First-principles data

[DFT (r2SCAN)] amorphous zirconia/Pt3Ca interface (remark: a learned potential made the glass): workfunction of the detached gate metal = 2.85 eV, rigid work of separation = 2.39 J m-2
[DFT (r2SCAN)] MnW on amorphous Al2O3 (remark: a learned potential made the glass): workfunction of the detached gate metal = 4.21 eV, rigid work of separation = 2.53 J m-2
[DFT (r2SCAN)] Al3Zr on amorphous ZrO2 (remark: a learned potential made the glass): workfunction of the detached gate metal = 3.97 eV, rigid work of separation = 2.15 J m-2
[DFT (r2SCAN)] AlTi on amorphous ZrO2 (remark: a learned potential made the glass): workfunction of the detached gate metal = 3.74 eV, rigid work of separation = 2.91 J m-2
[DFT (r2SCAN)] amorphous alumina/LuPt interface (remark: a learned potential made the glass): workfunction of the detached gate metal = 3.14 eV, rigid work of separation = 2.40 J m-2
[DFT (r2SCAN)] amorphous zirconia/Ti3Hf interface (remark: a learned potential made the glass): workfunction of the detached gate metal = 3.59 eV, rigid work of separation = 4.57 J m-2
[DFT (r2SCAN)] amorphous zirconia/Ti3Cd interface (remark: a learned potential made the glass): workfunction of the detached gate metal = 3.54 eV, rigid work of separation = 3.46 J m-2
[DFT (r2SCAN)] amorphous zirconia/W3Lu interface (remark: a learned potential made the glass): workfunction of the detached gate metal = 3.20 eV, rigid work of separation = 3.92 J m-2